Relaxed structures from a DFT study of Cd on Al's site in Al2SbAs (P-4m2)

They can include metastable forms and reference structures, such as a clean host or a free molecule. Learned potentials proposed many of the starting structures, and made any amorphous part.

A periodic cell (Al23As12CdSb12, charge -1), relaxed in r2SCAN+rVV10 with forces of up to 0.15 eV/Å left:
48
Lattice="-4.1789 -8.3578 -5.9181 4.1789 -8.3578 5.9181 -8.3578 4.1789 5.9181" pbc="T T T"
As -2.099 -10.413 -2.967
As -6.393 -6.266 -2.896
Al -2.088 -12.512 -1.63
Al -6.3 -8.341 -1.588
Al -2.047 -8.342 -1.582
Al -6.315 -4.187 -1.59
Al -2.053 -4.193 -1.587
Sb -8.366 -8.365 0.036
Sb -4.174 -8.351 -0.015
Sb -8.382 -4.151 0.025
Sb -4.178 -4.175 -0.028
Sb 0.017 -4.174 0.033
Cd -0.003 -14.621 1.627
Al -0.01 -10.476 1.565
Al -4.188 -10.446 1.579
Al -8.361 -6.252 1.601
Al -4.169 -6.255 1.573
Al 0.004 -6.266 1.602
Al -8.33 -2.079 1.636
Al -4.153 -2.094 1.584
Al 0.01 -2.056 1.567
As -2.097 -10.46 2.947
As 2.064 -10.485 2.941
As -6.247 -6.255 2.939
As -6.266 -10.454 2.955
As -2.09 -6.267 2.959
As 2.078 -6.279 2.971
As -10.336 -2.089 3.03
As -6.223 -2.088 2.961
As -2.072 -2.076 2.956
Al -6.278 -12.561 4.304
Al -2.091 -8.369 4.31
Al 2.089 -8.397 4.292
Al -6.274 -8.344 4.298
Al -6.262 -4.177 4.318
Al -2.079 -4.169 4.314
Al -6.264 0 4.326
Sb -8.365 -8.315 5.841
Sb -4.181 -8.373 5.91
Sb 0.006 -8.361 5.906
Sb -4.17 -4.179 5.921
Sb 0.01 -4.19 5.914
Sb -8.332 -4.181 5.95
Al -4.206 -6.282 7.504
Al -0.031 -6.282 7.519
Al -4.193 -2.099 7.536
As -2.116 -6.288 8.855
Sb -4.188 -4.216 11.765

A periodic cell (Al23As12CdSb12, charge +1), relaxed in r2SCAN+rVV10 with forces of up to 0.15 eV/Å left:
48
Lattice="-4.1789 -8.3578 -5.9181 4.1789 -8.3578 5.9181 -8.3578 4.1789 5.9181" pbc="T T T"
As -6.407 -6.252 -2.883
Al -2.157 -12.527 -1.651
Al -6.307 -8.328 -1.563
Al -2.079 -8.326 -1.559
Al -6.319 -4.185 -1.554
Al -2.082 -4.16 -1.55
Sb -4.181 -12.537 0.006
Sb -8.373 -8.345 0.047
Sb -4.186 -8.333 -0.004
Sb -4.191 -4.165 -0.002
Sb -8.389 -4.128 0.055
Al -4.168 -10.43 1.573
Al -0.014 -6.258 1.626
Al -8.354 -6.244 1.611
Al -4.164 -6.246 1.587
Al -4.16 -2.081 1.598
Cd 0.011 -14.616 1.742
Al -0.019 -10.525 1.688
Al -8.308 -2.054 1.654
Al -0.002 -1.983 1.681
As -6.256 -10.434 2.924
As 2.076 -6.271 2.94
As -6.252 -6.235 2.939
As -2.118 -10.458 2.988
As -2.094 -6.259 2.968
As -10.435 -6.211 2.972
As -6.223 -2.063 2.983
As -2.097 -2.057 2.986
As -10.309 -2.058 3.054
Al -6.219 -12.514 4.276
Al -2.083 -8.35 4.321
Al 2.021 -8.364 4.273
Al -6.207 -8.342 4.262
Al -6.242 -4.165 4.313
Al -2.078 -4.163 4.319
Al -6.246 0.033 4.328
Sb -8.361 -8.304 5.757
Sb -4.173 -8.358 5.923
Sb -0.004 -8.348 5.927
Sb -8.333 -4.233 5.927
Sb -4.168 -4.166 5.918
Sb -8.339 0.071 5.938
Al -4.19 -6.255 7.508
Al -0.038 -6.265 7.525
Al -4.187 -2.087 7.524
As -6.263 -6.298 8.875
As -2.12 -6.261 8.867
Sb -4.191 -4.182 11.69

A periodic cell (Al23As12CdSb12, atomic moments summing to 0.5 μB), relaxed in r2SCAN+rVV10 with forces of up to 0.14 eV/Å left:
48
Lattice="-4.1789 -8.3578 -5.9181 4.1789 -8.3578 5.9181 -8.3578 4.1789 5.9181" pbc="T T T"
As -6.401 -6.265 -2.893
Al -2.124 -12.527 -1.644
Al -6.302 -8.34 -1.578
Al -2.064 -8.342 -1.575
Al -6.314 -4.191 -1.576
Al -2.068 -4.187 -1.576
Sb -8.37 -8.363 0.037
Sb -4.179 -8.347 -0.013
Sb -8.382 -4.15 0.034
Sb -4.183 -4.177 -0.018
Al -0.015 -10.509 1.625
Al -4.18 -10.443 1.569
Al -8.355 -6.256 1.598
Al -4.167 -6.257 1.574
Al -0.007 -6.27 1.609
Al -8.319 -2.077 1.634
Al -4.157 -2.094 1.584
Al 0.005 -2.03 1.627
Cd -0.002 -14.628 1.681
As -6.261 -10.453 2.934
As 2.079 -10.488 2.945
As -6.249 -6.254 2.936
As 2.076 -6.28 2.949
As -2.109 -10.466 2.961
As -2.093 -6.269 2.959
As -10.444 -6.232 2.958
As -10.323 -2.084 3.035
As -6.224 -2.085 2.966
As -2.086 -2.071 2.968
Al -6.24 -12.549 4.279
Al -6.234 -8.353 4.273
Al -2.087 -8.367 4.311
Al 2.052 -8.385 4.276
Al -6.251 -4.18 4.311
Al -2.081 -4.172 4.314
Al -6.254 0.006 4.32
Sb -8.359 -8.325 5.793
Sb -4.174 -8.373 5.914
Sb 0.001 -8.361 5.913
Sb -8.333 -4.216 5.936
Sb -4.17 -4.179 5.917
Sb 0.003 -4.189 5.916
Sb -8.339 0.032 5.939
Al -4.2 -6.277 7.497
Al -0.035 -6.279 7.514
Al -4.19 -2.099 7.522
As -2.118 -6.285 8.853
Sb -4.184 -4.212 11.716

A periodic cell (Al47As24CdSb24, charge -1), relaxed in r2SCAN+rVV10:
96
Lattice="0 8.3578 11.8363 8.3578 -12.5367 0 8.3578 12.5367 0" pbc="T T T"
Sb 4.175 -4.175 0.005
Sb 12.534 -4.178 0.005
Sb 8.355 -4.146 0.006
Sb 4.17 0.006 0.001
Sb 8.354 0.018 0.008
Sb 12.54 0.005 0
Sb 4.168 4.168 0
Sb 12.54 4.169 -0.001
Sb 8.355 8.333 -0.001
Cd 8.359 -10.448 1.646
Al 8.359 -6.265 1.559
Al 4.178 -2.082 1.596
Al 8.36 -2.069 1.599
Al 12.543 -2.084 1.594
Al 4.208 2.087 1.616
Al 8.36 2.094 1.607
Al 12.51 2.088 1.615
Al 4.175 6.26 1.589
Al 8.359 6.251 1.587
Al 12.543 6.262 1.588
Al 8.361 10.441 1.569
As 6.274 -6.274 2.953
As 10.44 -6.273 2.952
As 6.268 -2.087 2.967
As 10.449 -2.088 2.965
As 2.227 2.088 3.041
As 6.293 2.086 2.965
As 10.424 2.086 2.965
As 14.489 2.089 3.04
As 6.269 6.268 2.956
As 10.447 6.266 2.955
As 6.274 10.455 2.958
As 10.444 10.454 2.959
Al 6.266 -4.189 4.318
Al 10.447 -4.189 4.318
Al 2.123 0.008 4.337
Al 6.268 0.001 4.335
Al 10.449 -0.001 4.333
Al 14.591 0.009 4.335
Al 2.118 4.172 4.327
Al 6.269 4.178 4.32
Al 10.441 4.176 4.32
Al 14.593 4.171 4.328
Al 6.266 8.365 4.314
Al 10.445 8.363 4.315
Sb 8.355 -8.364 5.895
Sb 8.355 -4.179 5.917
Sb 8.357 -0.005 5.929
Sb 4.193 4.198 5.928
Sb 8.353 4.188 5.921
Sb 12.515 4.196 5.929
Sb 4.179 8.358 5.92
Sb 8.354 8.365 5.917
Sb 12.529 8.358 5.919
Sb 8.355 12.543 5.901
Sb 4.19 -0.018 5.951
Sb 12.522 -0.018 5.951
Al 8.358 -6.283 7.498
Al 8.359 -2.096 7.524
Al 4.177 2.1 7.502
Al 8.36 2.095 7.513
Al 12.542 2.099 7.504
Al 4.2 6.269 7.516
Al 8.36 6.277 7.515
Al 12.517 6.269 7.515
Al 4.162 10.435 7.532
Al 12.556 10.435 7.532
Al 8.359 10.46 7.504
Al 8.359 14.627 7.501
As 6.275 -2.101 8.896
As 10.441 -2.104 8.896
As 6.256 2.107 8.863
As 10.46 2.106 8.865
As 2.1 6.251 8.854
As 6.277 6.279 8.889
As 10.438 6.281 8.89
As 14.613 6.25 8.855
As 6.269 10.446 8.877
As 10.446 10.447 8.876
As 6.27 14.624 8.874
As 10.446 14.625 8.873
Al 6.276 0.018 10.229
Al 10.435 0.016 10.23
Al 2.089 4.176 10.237
Al 6.267 4.183 10.244
Al 10.445 4.183 10.244
Al 14.622 4.175 10.237
Al 2.073 8.325 10.238
Al 14.638 8.325 10.236
Al 6.257 12.537 10.241
Al 10.454 12.537 10.241
Al 6.265 8.364 10.252
Al 10.446 8.365 10.252
Sb 8.354 0.055 11.78
Sb 8.354 12.524 11.83
Sb 8.354 20.832 11.789

A periodic cell (Al47As24CdSb24, atomic moments summing to 0.5 μB), relaxed in r2SCAN+rVV10:
96
Lattice="0 8.3578 11.8363 8.3578 -12.5367 0 8.3578 12.5367 0" pbc="T T T"
Sb 4.171 -4.174 0.009
Sb 8.352 -4.196 0.012
Sb 12.528 -4.174 0.01
Sb 4.174 0.008 0.005
Sb 8.352 0.003 0.013
Sb 12.53 0.006 0.003
Sb 4.171 4.17 0.003
Sb 12.53 4.17 0.001
Sb 8.35 8.385 0.002
Al 8.355 -6.311 1.609
Al 4.176 -2.081 1.597
Al 8.356 -2.095 1.617
Al 12.536 -2.081 1.597
Al 4.213 2.09 1.616
Al 8.356 2.095 1.615
Al 12.5 2.089 1.614
Al 4.174 6.263 1.59
Al 8.354 6.277 1.601
Al 12.535 6.262 1.588
Al 8.355 10.488 1.618
Cd 8.357 -10.446 1.691
As 6.261 -6.284 2.962
As 10.445 -6.282 2.963
As 6.261 -2.091 2.971
As 10.447 -2.093 2.969
As 2.229 2.093 3.042
As 6.289 2.089 2.969
As 10.42 2.087 2.968
As 14.481 2.09 3.041
As 6.263 6.273 2.958
As 10.443 6.27 2.957
As 6.261 10.466 2.97
As 10.446 10.466 2.969
Al 6.259 -4.191 4.324
Al 10.443 -4.19 4.325
Al 6.265 0.001 4.335
Al 10.443 -0.001 4.333
Al 2.12 4.173 4.348
Al 6.27 4.18 4.323
Al 10.434 4.178 4.323
Al 14.587 4.17 4.345
Al 6.266 8.364 4.32
Al 10.437 8.363 4.318
Al 2.118 0.014 4.352
Al 14.587 0.014 4.351
Sb 8.349 -4.183 5.918
Sb 8.354 -0.001 5.928
Sb 4.198 4.2 5.938
Sb 8.351 4.19 5.925
Sb 12.505 4.191 5.937
Sb 16.71 4.17 5.904
Sb 4.178 8.357 5.917
Sb 8.351 8.365 5.922
Sb 12.52 8.357 5.915
Sb 8.351 12.551 5.911
Sb 4.188 -0.011 5.951
Sb 12.514 -0.016 5.951
Al 8.355 -6.281 7.505
Al 8.356 -2.095 7.518
Al 4.173 2.098 7.512
Al 8.356 2.094 7.518
Al 12.538 2.096 7.513
Al 4.202 6.275 7.523
Al 8.356 6.274 7.524
Al 12.508 6.271 7.517
Al 4.173 10.434 7.526
Al 12.537 10.435 7.523
Al 8.355 10.461 7.512
Al 8.355 14.632 7.518
As 6.263 -2.1 8.876
As 10.445 -2.102 8.878
As 6.255 2.107 8.869
As 10.454 2.105 8.869
As 2.098 6.255 8.857
As 6.276 6.277 8.896
As 10.433 6.276 8.896
As 14.607 6.252 8.854
As 6.268 10.447 8.882
As 10.44 10.448 8.881
As 6.266 14.631 8.882
As 10.442 14.632 8.882
Al 6.244 0.005 10.214
Al 10.46 0.005 10.215
Al 2.089 4.184 10.243
Al 6.261 4.178 10.25
Al 10.443 4.178 10.249
Al 14.613 4.183 10.243
Al 2.099 8.34 10.223
Al 14.603 8.337 10.218
Al 6.256 12.54 10.241
Al 10.448 12.54 10.24
Al 6.266 8.363 10.254
Al 10.44 8.362 10.252
Sb 8.347 -4.217 11.749
Sb 8.351 0.035 11.742
Sb 8.35 12.541 11.832

A periodic cell (Al23As12CdSb12, charge -1), relaxed in HSE06:
48
Lattice="-4.1789 -8.3578 -5.9181 4.1789 -8.3578 5.9181 -8.3578 4.1789 5.9181" pbc="T T T"
As -2.097 -10.416 -2.968
As -6.408 -6.266 -2.885
Al -2.088 -12.51 -1.624
Al -6.302 -8.342 -1.581
Al -2.047 -8.343 -1.579
Al -6.316 -4.187 -1.582
Al -2.051 -4.19 -1.58
Sb -8.369 -8.368 0.037
Sb -4.174 -8.351 -0.017
Sb -8.384 -4.152 0.025
Sb -4.178 -4.175 -0.026
Sb 0.019 -4.177 0.032
Cd -0.003 -14.624 1.627
Al -0.01 -10.471 1.563
Al -4.187 -10.445 1.573
Al -8.36 -6.252 1.596
Al -4.17 -6.256 1.568
Al 0.005 -6.269 1.596
Al -8.327 -2.079 1.63
Al -4.154 -2.092 1.579
Al 0.01 -2.064 1.566
As -2.099 -10.459 2.948
As 2.065 -10.483 2.94
As -6.247 -6.251 2.939
As -6.265 -10.453 2.954
As -2.09 -6.268 2.957
As 2.078 -6.277 2.97
As -10.32 -2.086 3.042
As -6.222 -2.088 2.963
As -2.076 -2.077 2.958
Al -6.277 -12.562 4.306
Al -2.093 -8.369 4.313
Al 2.088 -8.396 4.295
Al -6.272 -8.341 4.299
Al -6.259 -4.176 4.324
Al -2.08 -4.17 4.317
Al -6.264 -0.001 4.331
Sb -8.363 -8.293 5.83
Sb -4.183 -8.371 5.91
Sb 0.004 -8.361 5.903
Sb -8.333 -4.18 5.947
Sb -4.169 -4.18 5.922
Sb 0.008 -4.188 5.912
Al -4.205 -6.282 7.501
Al -0.035 -6.281 7.514
Al -4.193 -2.1 7.531
As -2.116 -6.29 8.858
Sb -4.189 -4.242 11.753

A periodic cell (Al23As12CdSb12, net moment 1 μB), relaxed in HSE06:
48
Lattice="-4.1789 -8.3578 -5.9181 4.1789 -8.3578 5.9181 -8.3578 4.1789 5.9181" pbc="T T T"
As -6.418 -6.267 -2.878
Al -2.133 -12.53 -1.647
Al -6.309 -8.341 -1.569
Al -2.061 -8.338 -1.565
Al -6.318 -4.189 -1.57
Al -2.069 -4.18 -1.563
Sb -8.374 -8.362 0.041
Sb -4.181 -8.345 -0.013
Sb -4.188 -4.172 -0.014
Sb -8.383 -4.147 0.036
Al -0.01 -10.508 1.63
Al -4.179 -10.446 1.56
Al -8.356 -6.252 1.594
Al -4.17 -6.255 1.572
Al -0.008 -6.264 1.602
Al -8.319 -2.074 1.63
Al -4.159 -2.088 1.583
Al 0.007 -2.019 1.638
Cd 0.002 -14.619 1.713
As -6.259 -10.451 2.93
As -6.25 -6.251 2.936
As 2.076 -6.28 2.945
As -2.112 -10.468 2.959
As -2.093 -6.267 2.957
As -10.438 -6.227 2.967
As -6.224 -2.081 2.965
As -2.088 -2.068 2.97
As -10.304 -2.078 3.055
Al -6.234 -12.542 4.278
Al -6.226 -8.353 4.268
Al -2.085 -8.367 4.309
Al 2.042 -8.38 4.277
Al -6.249 -4.176 4.311
Al -2.078 -4.173 4.314
Al -6.25 0.01 4.322
Sb -8.36 -8.319 5.777
Sb -4.172 -8.374 5.91
Sb -0.005 -8.356 5.915
Sb -8.328 -4.218 5.939
Sb -4.169 -4.179 5.913
Sb 0.003 -4.194 5.915
Sb -8.335 0.051 5.941
Al -4.197 -6.276 7.489
Al -0.04 -6.278 7.516
Al -4.19 -2.1 7.515
As -6.27 -6.307 8.869
As -2.123 -6.28 8.857
Sb -4.187 -4.215 11.7

A periodic cell (Al23As12CdSb12, charge +1), relaxed in HSE06:
48
Lattice="-4.1789 -8.3578 -5.9181 4.1789 -8.3578 5.9181 -8.3578 4.1789 5.9181" pbc="T T T"
As -6.427 -6.251 -2.866
Al -2.171 -12.53 -1.649
Al -2.084 -8.329 -1.553
Al -6.311 -8.326 -1.549
Al -6.32 -4.181 -1.545
Al -2.089 -4.161 -1.545
Sb -4.187 -8.333 0
Sb -4.193 -4.162 0.005
Sb -8.378 -8.341 0.05
Sb -8.384 -4.134 0.056
Al -4.171 -10.43 1.565
Al -0.018 -6.256 1.632
Al -8.352 -6.242 1.601
Al -4.167 -6.247 1.579
Al -8.304 -2.057 1.639
Al -4.163 -2.078 1.594
Al -0.02 -10.514 1.699
Al -0.005 -1.994 1.694
Cd 0.006 -14.611 1.763
As -6.258 -10.436 2.921
As -6.252 -6.237 2.941
As -2.123 -10.458 2.988
As -2.1 -6.258 2.97
As -10.431 -6.215 2.974
As -6.226 -2.067 2.982
As -2.102 -2.053 2.992
As -10.288 -2.061 3.066
Al -6.195 -12.516 4.268
Al -2.088 -8.35 4.327
Al 2.004 -8.36 4.275
Al -6.185 -8.345 4.256
Al -6.23 -4.167 4.314
Al -2.081 -4.163 4.325
Al -6.237 0.028 4.325
Sb -8.354 -8.285 5.736
Sb -4.168 -8.356 5.928
Sb -0.014 -8.347 5.932
Sb -8.331 -4.231 5.916
Sb -4.166 -4.168 5.922
Sb -0.008 -4.176 5.927
Sb -8.336 0.072 5.925
Al -4.189 -6.257 7.496
Al -0.041 -6.261 7.519
Al -4.185 -2.086 7.507
As -6.259 -6.296 8.879
As -2.122 -6.264 8.865
As -6.278 -2.091 8.855
Sb -4.183 -4.204 11.664

A periodic cell (Al23As12CdSb12, charge -1), relaxed in DD-RSH-CAM with forces of up to 0.12 eV/Å left:
48
Lattice="-4.1789 -8.3578 -5.9181 4.1789 -8.3578 5.9181 -8.3578 4.1789 5.9181" pbc="T T T"
As -2.097 -10.414 -2.969
As -6.419 -6.266 -2.879
Al -2.09 -12.509 -1.628
Al -6.305 -8.345 -1.579
Al -2.045 -8.345 -1.577
Al -6.319 -4.185 -1.581
Al -2.049 -4.188 -1.578
Sb -8.37 -8.369 0.039
Sb -4.174 -8.351 -0.017
Sb -8.386 -4.151 0.027
Sb -4.178 -4.174 -0.027
Sb 0.02 -4.178 0.034
Cd -0.003 -14.623 1.633
Al -0.011 -10.47 1.563
Al -4.187 -10.445 1.574
Al -8.36 -6.252 1.597
Al -4.169 -6.255 1.568
Al 0.005 -6.269 1.598
Al -8.322 -2.078 1.631
Al -4.152 -2.092 1.579
Al 0.009 -2.065 1.567
As -2.1 -10.459 2.948
As 2.064 -10.484 2.94
As -6.246 -6.25 2.937
As -6.265 -10.453 2.954
As -2.09 -6.268 2.957
As 2.078 -6.277 2.971
As -10.31 -2.086 3.048
As -6.218 -2.088 2.964
As -2.075 -2.077 2.958
Al -6.275 -12.563 4.302
Al -2.093 -8.369 4.312
Al 2.086 -8.398 4.291
Al -6.269 -8.34 4.295
Al -6.258 -4.176 4.323
Al -2.08 -4.17 4.316
Al -6.263 -0.001 4.33
Sb -8.363 -8.286 5.822
Sb -4.182 -8.371 5.91
Sb 0.004 -8.362 5.902
Sb -8.331 -4.18 5.948
Sb -4.168 -4.18 5.922
Sb 0.008 -4.188 5.912
Al -4.206 -6.282 7.501
Al -0.039 -6.281 7.513
Al -4.194 -2.101 7.532
As -2.119 -6.291 8.857
Sb -4.189 -4.248 11.746

A periodic cell (Al23As12CdSb12, net moment 1 μB), relaxed in DD-RSH-CAM:
48
Lattice="-4.1789 -8.3578 -5.9181 4.1789 -8.3578 5.9181 -8.3578 4.1789 5.9181" pbc="T T T"
As -6.428 -6.267 -2.872
Al -2.134 -12.529 -1.65
Al -6.311 -8.343 -1.567
Al -2.058 -8.339 -1.564
Al -6.321 -4.188 -1.569
Al -2.067 -4.179 -1.561
Sb -8.376 -8.362 0.044
Sb -4.182 -8.345 -0.013
Sb -4.188 -4.172 -0.015
Sb -8.385 -4.145 0.039
Al -0.011 -10.507 1.631
Al -4.179 -10.446 1.561
Al -8.356 -6.252 1.595
Al -4.169 -6.254 1.571
Al -0.009 -6.264 1.603
Al -8.314 -2.073 1.631
Al -4.157 -2.088 1.583
Al 0.006 -2.019 1.639
Cd 0.002 -14.619 1.716
As -6.258 -10.451 2.93
As -6.249 -6.25 2.934
As 2.076 -6.281 2.945
As -2.112 -10.468 2.96
As -2.094 -6.267 2.957
As -10.439 -6.226 2.966
As -6.221 -2.081 2.966
As -2.088 -2.069 2.971
As -10.293 -2.078 3.061
Al -6.232 -12.543 4.275
Al -6.224 -8.352 4.265
Al -2.085 -8.367 4.308
Al 2.041 -8.381 4.274
Al -6.249 -4.176 4.31
Al -2.078 -4.173 4.313
Al -6.25 0.01 4.32
Sb -8.36 -8.308 5.77
Sb -4.171 -8.374 5.91
Sb -0.004 -8.357 5.914
Sb -8.326 -4.218 5.94
Sb -4.169 -4.179 5.913
Sb 0.003 -4.194 5.915
Sb -8.333 0.051 5.942
Al -4.199 -6.276 7.489
Al -0.044 -6.278 7.516
Al -4.19 -2.101 7.517
As -6.271 -6.309 8.868
As -2.126 -6.281 8.856
Sb -4.187 -4.224 11.693

A periodic cell (Al23As12CdSb12, charge +1), relaxed in DD-RSH-CAM:
48
Lattice="-4.1789 -8.3578 -5.9181 4.1789 -8.3578 5.9181 -8.3578 4.1789 5.9181" pbc="T T T"
As -6.436 -6.251 -2.861
Al -2.171 -12.529 -1.652
Al -2.08 -8.33 -1.551
Al -6.313 -8.328 -1.549
Al -6.322 -4.18 -1.544
Al -2.085 -4.16 -1.543
Sb -4.186 -12.534 0.008
Sb -4.187 -8.333 -0.001
Sb -4.193 -4.161 0.003
Sb -8.379 -8.342 0.052
Sb -8.386 -4.132 0.058
Al -4.17 -10.43 1.565
Al -0.018 -6.256 1.632
Al -8.352 -6.242 1.604
Al -4.166 -6.246 1.579
Al -8.3 -2.056 1.643
Al -4.161 -2.078 1.594
Al -0.021 -10.513 1.698
Al -0.005 -1.995 1.693
Cd 0.006 -14.611 1.762
As -6.257 -10.435 2.92
As -6.25 -6.236 2.939
As -2.123 -10.458 2.989
As -2.1 -6.258 2.97
As -10.432 -6.213 2.973
As -6.221 -2.067 2.983
As -2.102 -2.054 2.993
As -10.279 -2.061 3.072
Al -6.195 -12.517 4.266
Al -2.087 -8.35 4.325
Al 2.004 -8.362 4.272
Al -6.186 -8.344 4.254
Al -6.231 -4.167 4.314
Al -2.08 -4.163 4.324
Al -6.238 0.029 4.324
Sb -8.355 -8.272 5.73
Sb -4.168 -8.357 5.927
Sb -0.013 -8.347 5.931
Sb -8.329 -4.231 5.918
Sb -4.166 -4.168 5.921
Sb -8.334 0.071 5.926
Al -4.191 -6.257 7.497
Al -0.045 -6.262 7.519
Al -4.186 -2.087 7.511
As -6.261 -6.298 8.878
As -2.125 -6.265 8.864
As -6.279 -2.092 8.855
Sb -4.184 -4.217 11.657
